Calculated properties

Crystal  Space group  Functional  Remark  ΔHf [eV per atom]
Al8C3SiGe2  Cm, no. 8  PBEsol  doubtful: it includes the strain energy of another functional's geometry  0.16